First-principles data

crystal & case & method & remark & thermochemical threshold energy at 0 K [eV] \\
\hline
gas-phase reaction e + SiCl$_3$(OSiH$_3$) → SiCl$_3$ + SiH$_3$O⁺ + 2e with rearrangement of the cation & - & ωB97M-V//ωB97X-D3(BJ) & not checked against measurements & 11.93 \\
the gas-phase dissociative electron attachment e⁻ + Nb(NMe2) → Nb⁻ + NMe2 & - & r2SCAN-D4//ωB97X-D3(BJ) & not checked against measurements; an atom's spin-orbit lowering may be too small & 2.87 \\
the gas-phase dissociative ionization e⁻ + AlH(NH2) → AlH + NH2⁺ + 2 e⁻ & - & B2GP-PLYP-D3(BJ)//ωB97X-D3(BJ) & not checked against measurements & 14.18 \\
the gas-phase dissociative ionization e⁻ + TiCl(OH) → Ti(OH) + Cl⁺ + 2 e⁻ & - & B2GP-PLYP-D3(BJ)//ωB97X-D3(BJ) & not checked against measurements; a ground state's spin is unsure & 18.15 \\
dissociative ionization of gaseous WH$_2$Cl$_4$ into WH$_2$Cl$_3$ + Cl⁺ + 2 e⁻ by electron impact & - & ωB97M-V//ωB97X-D3(BJ) & not checked against measurements; a structure keeps a stray imaginary mode & 15.54 \\
ion-pair production in the gas phase (e + GaF$_2$Br → GaFBr⁺ + F⁻ + e) & - & CCSD(T)//ωB97X-D3(BJ) & not checked against measurements & 10.30 \\
gas-phase dissociative ionization e⁻ + AlMe(PH3) → Al(PH3)⁺ + CH3 + 2 e⁻ & - & CCSD(T)//ωB97X-D3(BJ) & not checked against measurements & 8.27 \\
gas-phase ion-pair formation e⁻ + CoCl2(py) → CoCl(py)⁺ + Cl⁻ + e⁻ & py: pyridine & PBE0-D3(BJ)//ωB97X-D3(BJ) & not checked against measurements & 7.05 \\
electron-attachment-induced fragmentation of vapor-phase CF$_3$ into CF$_2$⁻ and neutral F & - & CCSD(T)//ωB97X-D3(BJ) & not checked against measurements & 3.41 \\
the gas-phase dissociative electron attachment e⁻ + TeOBr2 → TeBr2⁻ + O & - & B2GP-PLYP-D3(BJ)//ωB97X-D3(BJ) & not checked against measurements & 0.85 \\
ion-pair production in the gas phase (e + YHCl$_2$ → YCl$_2$⁺ + H⁻ + e) & - & r2SCAN-D4//ωB97X-D3(BJ) & not checked against measurements & 8.77 \\
electron-impact dissociative attachment of IrBr(CO)$_2$ gas forming Ir(CO)$_2$ and Br⁻ & - & CCSD(T)//ωB97X-D3(BJ) & not checked against measurements & 0.15 \\
gas-phase dissociative ionization e⁻ + Ru(CO)(PMe3) → Ru(CO) + PMe3⁺ + 2 e⁻ & - & PBE0-D3(BJ)//ωB97X-D3(BJ) & not checked against measurements; a ground state's spin is unsure & 9.37 \\
the gas-phase dissociative ionization e⁻ + LuH3 → LuH2 + H⁺ + 2 e⁻ & - & r2SCAN-D4//ωB97X-D3(BJ) & not checked against measurements & 16.57 \\
gas-phase dissociative electron attachment e⁻ + Se(vinyl) → Se + C2H3⁻ & - & r2SCAN-D4//ωB97X-D3(BJ) & not checked against measurements & 2.74 \\
gas-phase ion-pair formation e⁻ + SiF3(OPh) → SiF3⁻ + OPh⁺ + e⁻ & - & r2SCAN-D4//ωB97X-D3(BJ) & not checked against measurements & 10.87 \\
the gas-phase dissociative ionization e⁻ + BiF3 → BiF2⁺ + F + 2 e⁻ & - & B2GP-PLYP-D3(BJ)//ωB97X-D3(BJ) & not checked against measurements & 13.06 \\
electron-impact dissociative attachment of CrOF$_2$ gas forming CrOF and F⁻ & - & ωB97M-V//ωB97X-D3(BJ) & not checked against measurements & 1.53 \\
gas-phase ion-pair formation e⁻ + AcOEt → OEt⁻ + CH3CO⁺ + e⁻ & parent molecule: ethyl acetate & PBE0-D3(BJ)//ωB97X-D3(BJ) & not checked against measurements & 9.66 \\
the gas-phase ion-pair formation e⁻ + WOI2 → WOI⁺ + I⁻ + e⁻ & - & r2SCAN-D4//ωB97X-D3(BJ) & not checked against measurements & 8.54 \\
the gas-phase ion-pair formation e⁻ + SiBr(OMe) → Si(OMe)⁺ + Br⁻ + e⁻ & - & CCSD(T)//ωB97X-D3(BJ) & not checked against measurements & 6.85 \\
gas-phase dissociative electron attachment e⁻ + TaCl(NMe2) → TaCl + NMe2⁻ & - & CCSD(T)//ωB97X-D3(BJ) & not checked against measurements; a ground state's spin is unsure & 3.78 \\
electron ionization of gaseous RuO with loss of a neutral oxygen atom to leave Ru⁺ + 2e⁻ & - & CCSD(T)//ωB97X-D3(BJ) & not checked against measurements; a large triples correction; includes a large, rough spin-orbit shift; an atom's spin-orbit lowering may be too small & 12.05 \\
gas-phase dissociative electron attachment e⁻ + AlCl2(SMe) → AlCl2 + SMe⁻ & - & B2GP-PLYP-D3(BJ)//ωB97X-D3(BJ) & not checked against measurements & 2.02 \\
OH⁻ formation from MoO$_2$Cl(OH) by gas-phase DEA with loss of neutral MoO$_2$Cl & - & r2SCAN-D4//ωB97X-D3(BJ) & not checked against measurements & 3.05 \\
the gas-phase dissociative ionization e⁻ + SnMe3(SiH3) → SnMe3 + SiH3⁺ + 2 e⁻ & - & PBE0-D3(BJ)//ωB97X-D3(BJ) & not checked against measurements & 11.04 \\
gas-phase dissociative ionization e⁻ + HfMeCl → HfMe + Cl⁺ + 2 e⁻ & - & B2GP-PLYP-D3(BJ)//ωB97X-D3(BJ) & not checked against measurements & 18.10 \\
the gas-phase dissociative electron attachment e⁻ + 2-C5F8 → CF3CCCF2 + CF3⁻ & parent molecule: octafluoro-2-pentyne & PBE0-D3(BJ)//ωB97X-D3(BJ) & not checked against measurements & 1.74 \\
the gas-phase dissociative ionization e⁻ + SeH(SiMe3) → Se(SiMe3)⁺ + H + 2 e⁻ & - & B2GP-PLYP-D3(BJ)//ωB97X-D3(BJ) & not checked against measurements & 11.58 \\
process e⁻ + SnH$_2$(OH$_2$) → SnH$_2$⁻ + H$_2$O (DEA, gas phase) & - & B2GP-PLYP-D3(BJ)//ωB97X-D3(BJ) & not checked against measurements & -0.65 \\
the gas-phase ion-pair formation e⁻ + YCl3(SMe2) → YCl3⁻ + Me2S⁺ + e⁻ & - & ωB97M-V//ωB97X-D3(BJ) & not checked against measurements & 8.38 \\
gas-phase EI fragmentation MoF$_2$(OH) + e⁻ → [MoF(OH)]⁺ + F + 2e⁻ & - & r2SCAN-D4//ωB97X-D3(BJ) & not checked against measurements & 13.36 \\